With WC, we obtain for tetragonal LuAlHF5 (I4mm) (remark: doubtful: it includes the strain energy of another functional's geometry) an energy of mixing ΔE_mix (reference states: LuAlF6 and LuAlH6, both in space group Fm-3m) of 1.679 meV per atom.